Calculated properties

| Crystal | Space group | Case | Functional | Remark | Result |
|---|---|---|---|---|---|
| orthorhombic Ge1 Ni1 | No. 62 | MnP structure with b < a < c, under uniaxial tensile stress in the [100] direction | DFT-r2SCAN | - | minimum eigenvalue of the acoustic tensor at 22.5% tensile strain 6.7 GPa |
| bismuth cluster (n = 5) on a bare GaAs(110) substrate | - | no chemical reaction with the support | DFT-PBEsol | the same calculation in r2SCAN+rVV10 missed its lab check; the flat form isn't level | relative energy of the upright or heaped isomer with respect to the flat-lying isomer -0.16 eV |
| AlCl₃(ads) on (Al,Ir)-terminated IrAl(110) with F preadsorbed at 9.8 nm⁻² | - | simulation cell of 1.02 nm² in the surface plane | RPBE//rev-vdW-DF2 | the same calculation in rev-vdW-DF2 missed its lab check on clean surfaces; the surface itself rearranges; the layer rearranges into a lower form than its reference; an adsorbed state may be short-lived; it may split as it lands; the layer has a lower arrangement that the search missed; the search may have missed a lower arrangement of the layer; may include a further rebuilding of the surface; it binds differently on the clean surface | adsorption energy penalty vs. the clean surface (positive = weaker binding) 0.24 eV |
| the reaction AlH2(CH3O)* → AlH2* + CH3O* on Al-terminated D023-ZrAl3(110) | - | - | harmonic transition-state theory on RPBE//rev-vdW-DF2 | - | lg(k_fwd/s⁻¹) at 200 °C 5.1; lg(k_fwd/s⁻¹) at 300 °C 6.4; lg(k_fwd/s⁻¹) at 400 °C 7.4; log10 of the backward rate constant in site⁻¹ s⁻¹ at 300 °C and unit coverages 8.3; log10 of the reaction probability per incident gas molecule at 300 °C 0.0 |
| monoclinic HfO2 | P21/c | N on O's site next to Nb on Hf's site, in its lowest form at each charge | DD-r2SCAN | not checked against measurements | lowest principal value of the force dipole tensor at defect charge q = 0 (positive when it dilates the crystal) -5.6 eV; middle principal value of the elastic dipole tensor Pij at q = 0 (positive = expands the crystal) -2.8 eV; largest eigenvalue of the defect force-dipole tensor at charge 0 (positive when the defect expands the lattice) -1.3 eV |
| Cu | Fm-3m | solute Zn on the (111) surface, unreconstructed, with the B step (close-packed, with a triangular microfacet), on the vicinal (332) surface with terraces 11.7 Å wide, one Zn per 7.6 Å of step, with Zn attached to the step as an adatom | DFT-PBEsol | - | height relative to the unrelaxed step edge -0.12 Å; signed horizontal distance from the ideal, unrelaxed step edge (downhill positive) 2.10 Å; shortest Zn-Cu interatomic distance 2.43 Å |
| cubic As1 B1 | No. 216 | fully relaxed (001)[100] shear deformation | RPBE | - | shear stress (true) at 21% applied shear strain 25.4 GPa; shear stress (true) at 24.5% applied shear strain 28.1 GPa; shear stress (true) at 28% applied shear strain 30.5 GPa; shear stress (true) at 31.5% applied shear strain 32.4 GPa; shear stress (true) at 35% applied shear strain 33.3 GPa; shear stress (true) at 38.5% applied shear strain 33.1 GPa |
| 4H-SiC | - | Ga atom occupying a Si lattice site next to a vanadium atom occupying a Si lattice site, Si(h) and Si(k) sites, total magnetization 1 μ_B (q = -1) and 2 μ_B (q = -2) | DFT-r2SCAN | the pair isn't bound at some charges; such values missed their lab check | luminescence band width at 0 K for capture of a hole by the defect with charge -2 0.40 eV |
| NbB2 | P6/mmm | F trapped at a vacancy of B, F next to 1 B | PBEsol on rescaled r2SCAN geometries | not checked against measurements; the real crystal is probably full of vacancies, unlike this ideal one | ZPE-uncorrected E_bind(F_i–vacancy) with attraction taken as positive 2.26 eV; vacancy trap binding energy for the fluorine interstitial (attraction positive, r2SCAN ZPVE included) 2.28 eV |
| polar orthorhombic (Pca21) HfO2 with La on 6.25% of the cation sites and compensating vacancies on 1.56% of the O sites | - | (001) film at -1% biaxial strain, one quasi-random Hf30La2O63 cell, lowest unconstrained path found for polarization reversal in 32 formula units | DFT (LDA) | not checked against measurements | activation barrier for ferroelectric switching 39.0 meV per formula unit |
| hydroxylated α-Al₂O₃(0001) with a bridging OH density of 15.3 nm⁻² | - | band of the Hf-O stretch of O bonded to two Al and Hf (mixed with the Al-O stretch of O bonded to two Al and Hf; one mode per cell) at the reacting site before the step O-H* + O-HfCl3* → (O)2HfCl2* + HCl (earlier: HfCl4 binds at O-H and loses Cl as HCl), lateral cell size 1.4 nm² | DFT-PBEsol | not checked against measurements; rough, from few k-points | IIR per cell (in-plane, x + y) 350 km/mol |
| Ta2N | P-31m | interstitial In | RPBE on r2SCAN geometries | not checked against measurements | heat of solution of In from bulk indium 9.10 eV |
| c-Si | - | As substitutional next to a Sb substitutional, overall spin moment 1 μB when the defect charge is +1, 0 μB when it is 0 | HISS | it has rearranged away from the named sites; the pair isn't bound at some charges; this method missed its lab check | E(+/0) - E_VBM 1.10 eV; E_CBM - E(+/0) 0.32 eV |
| reaction of Ni(CH₂CHCH₂)₂ with PH₃ to form Ni(CH₂CHCH₂)(PH₂) and CH₃CHCH₂ in the gas phase | - | - | ωB97X-D3(BJ) | - | Ni–P internuclear separation for the new bond in the first-listed product 2.14 Å; Mayer bond order of the new Ni-P bond in the first product 1.01; charge on Ni in the first product from Hirshfeld population analysis 0.11 e; length of the newly formed H–C bond in the second product 1.10 Å; H-C Mayer BO (bond formed, product 2) 0.96 |
| the gas-phase dissociation LaCl3(PMe3)⁺ → LaCl2(PMe3) + Cl⁺ | - | - | ωB97M-V//ωB97X-D3(BJ) | not checked against measurements | 0 K dissociation energy 10.44 eV |
| 2H-AlN | - | Ca atom occupying an Al lattice site next to a Zn atom occupying an Al lattice site, charge +1, spin 3/2, about Cs symmetry, nucleus: Al with 4 N at 1.86 to 1.90 Å, 1.9 Å from the atom with the most spin, mean of 2 alike, the lower in isotropic coupling's size of 2 such | DFT-HSE06 | a state with opposed spins is lower; the ground state is unsure; the isotropic part lacks core polarization | ²⁷Al isotropic hyperfine coupling constant -9.21 MHz; b(²⁷Al) = (A∥ − A_iso)/2 0.31 MHz |
| amorphous InGaZnO₄ with a surface OH density of 6.9 nm⁻² | - | loss peak (mostly the O-H stretch of weakly hydrogen-bonded OH bonded to Ga) in the infrared difference spectrum (after less before, reacting groups only, field normal to the surface, 20 cm-1 line width) of the step O-H* + O-SiH2(NHtBu)* → (O)2SiH2* + tBuNH2 (earlier: SiH2(NHtBu)2 binds at O-H and loses NHtBu as tBuNH2), lateral cell size 1.2 nm² | r2SCAN+rVV10 | not checked against measurements; one small patch, and a learned potential made the glass; the product may have lower forms | infrared (IR) absorption intensity lost per simulation cell, as for one line of the same height 17 km/mol |
| the reaction H2O* → OH* + H* on Ru(0001) precovered with 2.9 CH2CHCH2 per nm² | - | 1.02 nm² cell | rev-vdW-DF2 | - | length of the breaking O-H bond in the transition state 1.42 Å; abs(ν_imag) at the TS, rigid slab 1145 cm⁻¹; q_ads(TS), net Bader charge -0.41 e; ΔZPE‡ (forward) -0.20 eV |
| amorphous In-Ga-O with In:Ga = 1:5 | - | O atom (bonded to 3 Ga; 2.72 Å from the defect) at an O vacancy holding two H (charge +2; as one H on metal and a hydroxyl; the missing O was bonded to 3 Ga; nearest metals Ga at 1.9 Å, Ga at 1.9 Å, Ga at 3.1 Å, Ga at 3.8 Å and Ga at 3.9 Å) | DFT-r2SCAN | such values missed their lab check; a learned potential made the glass | ¹⁷O quadrupole coupling constant (C_Q) 5.95 MHz; asymmetry ηQ of the quadrupole coupling tensor 0.46 |
| amorphous In-Ga-O with In:Ga = 2:1 | - | O atom (of a hydroxyl; neighbours In at 2.24 Å (which has 3 O), In at 2.29 Å (5 O), In at 2.33 Å (7 O); H at 0.994 Å; 0.99 Å from the defect) at interstitial H (charge -1; as a hydroxyl; nearest metals In at 2.6 Å, In at 2.6 Å, In at 2.6 Å, Ga at 2.8 Å and In at 2.9 Å) | DFT-r2SCAN | such values missed their lab check; a learned potential made the glass; it may ionize in a larger cell; metals trap two of the electrons, and in HSE06 such forms are almost never as stable as charge +1 | ¹⁷O quadrupole coupling constant (C_Q) -4.53 MHz; asymmetry ηQ of the quadrupole coupling tensor 0.10 |
| the gas-phase dissociative ionization e⁻ + Fe(C6H6)(C4H6) → Fe(C4H6) + C6H6⁺ + 2 e⁻ | - | ligand: butadiene | B2GP-PLYP-D3(BJ)//ωB97X-D3(BJ) | not checked against measurements; the double hybrid and the other functionals disagree | thermodynamic energy threshold E_thr at 0 K 12.52 eV |
| fluorinated beta-Ga₂O₃(010), 11.6 F/nm² | - | reaction Ga(THF)2* + 3 F* → Ga vacancy + GaF3(THF)2(g) at a top Ga atom (originally bonded to 3 F and 2 O), lateral cell area of 1.37 nm² | RPBE//r2SCAN+rVV10 | not checked against measurements; a state may be metastable; the surface is metastable, as it has a lower form | energy cost of releasing the etch product from the surface into the gas phase 1.35 eV |
| Al(CH3)2 adsorbed on Al-terminated γ-TiAl(110) precovered with 3.7 CH3CH(CH3)O per nm² | - | simulation cell of 1.37 nm² in the surface plane | optB88-vdW//rev-vdW-DF2 | the same calculation in rev-vdW-DF2 missed its lab check on clean surfaces; the layer rearranges into a higher form than its reference, and a lower one may exist; the search may have missed a lower arrangement of the layer | E_f [reference phases: Al(s), CH₄(g), H₂(g)] -0.06 eV |
| clean C54-TiSi₂(001) | - | Cl atom (bonded to Mo, and to Ti of the surface; one of 4 alike) of intact adsorbed MoCl5, adsorption density 0.64 nm⁻² | PBEsol ΔSCF on r2SCAN+rVV10 geometries | not checked against measurements; the thin slab distorts; the surface is metastable, as it has a lower form; at best metastable, as a reacted form is lower | ΔBE(Cl 2p3/2) vs. Cl bonded to H in HCl(g) (adsorbate-free surface work function Φ added) -4.91 eV |
| orthorhombic Ir1 Si1 | No. 62 | Be atom occupying a Si lattice site | DFT-r2SCAN | - | partial charge on beryllium from Bader analysis 1.59 e; atomic magnetic moment of beryllium 0 μB; Ω_rel -4.1 Å^3; shortest Be-Ir interatomic distance 2.40 Å; shortest Be-Si interatomic distance 2.62 Å |
| a-InGaZnO (In:Ga:Zn = 3:1:1) | - | O atom (bonded to 1 In and 2 Ga; 2.98 Å from the defect) at an O vacancy (charge 0; the missing O was bonded to 4 In; nearest metals In at 1.8 Å, In at 1.9 Å, In at 2.3 Å, In at 2.8 Å and Zn at 3.8 Å) | DFT-r2SCAN | such values missed their lab check; a learned potential made the glass; the structure isn't a minimum in HSE06; includes a lasting rearrangement of the glass | ¹⁷O quadrupole coupling constant (C_Q) 5.41 MHz; asymmetry ηQ of the quadrupole coupling tensor 0.33 |
| Al2O3 on In0.5Ga0.5As(110) | - | Ga atom (bonded to 3 As at 2.40 to 2.42 Å; 2.6 Å from the defect's centre; 1.4 Å into the In0.5Ga0.5As from the interface) at an As dangling bond (backed by two Ga and one In) with added F (charge 0; 0.9 Å into the In0.5Ga0.5As from the interface) in a stack | r2SCAN ΔSCF on HSE06 geometries | atoms' shifts narrowly missed their lab check; one small model of the interface; the alloy is an ordered stand-in | ΔEB(Ga 2p) with respect to the mean EB inside the In₀.₅Ga₀.₅As without the defect 0.53 eV |
| rutile SnO₂ | No. 136 | Mg atom occupying a Sn lattice site, charge state -1, 1 unpaired electron, free-carrier scattering neglected, defect concentration 1×10²⁰ cm⁻³, directionally averaged | HSE06 (partly with r2SCAN force constants) + T-matrix and Boltzmann transport | the same calculation in r2SCAN missed its lab check on dopants that give free carriers; the defect's scattering is probably a little low; leaves out scattering by the defect's spin or reorientation; the change in the bonds probably reaches beyond the atoms calculated | thermal conductivity (lattice part, 200 K) 48.0 W/m·K; thermal conductivity (lattice part, 400 K) 25.6 W/m·K; thermal conductivity (lattice part, 600 K) 17.5 W/m·K |
| the reaction Al(CH3)2Cl* → Al(CH3)Cl* + CH3* on Al/Ni-terminated NiAl(110) precovered with 1.2 iPr-dad per nm² | - | 1.64 nm² cell, iPr-dad: 1,4-diisopropyl-1,4-diazabutadiene | rev-vdW-DF2 | this method missed its lab check on clean surfaces' barriers | activation energy (Ea) relative to the adsorbed reactant state 0.45 eV; apparent activation energy relative to the gas-phase reactant -0.93 eV |
| beta-Si₃N₄ | - | Tc atom occupying a Si lattice site, overall spin moment 3 μB when the defect charge is -4, 2 μB when it is -5 | DFT-r2SCAN | one charge is never the lowest (negative U); an unsure charge correction; this method missed its lab check | E(4-/5-) - E_VBM 4.03 eV; E_CBM - E(4-/5-) 0.96 eV |
| rhombohedral Sb₂Te₃ | No. 166 | Ga atom occupying a Sb lattice site | DFT-HSE06 | an unsure finite-size correction; a charge may not be stable; this method missed its lab check on levels | zero-phonon line for electron capture in charge state -1 0.31 eV |
| HfSiO4 | I41/amd | B on Si's site next to a vacancy of O, charge +2, spin 1/2, about Cs symmetry | PBEsol on HSE06 geometries | - | net spin magnetization summed over all B sites -0.01 electrons; net spin magnetization summed over all Hf sites -0.01 electrons; net spin magnetization summed over all O sites 1.02 electrons; net spin magnetization summed over all Si sites 0.00 electrons |